compound & space group & functional & result \\
\hline
BiScGeO5 & C2/c & DFT-r2SCAN & average QTAIM charge of Bi 2.01 e; average QTAIM charge of Sc 2.14 e; average QTAIM charge of Ge 2.44 e; average QTAIM charge of O -1.32 e \\
C10H6O2N2F6 & P-1 & r2SCAN+rVV10 & valence-band separation Ev1 − Ev2 0.86 eV \\